DFT results

[DFT (r2SCAN)] FeRhAu (space group Cmcm): mean Bader basin volume (Fe) = 10.1 Å³, mean Bader basin volume (Rh) = 16.2 Å³, mean Bader basin volume (Au) = 18.0 Å³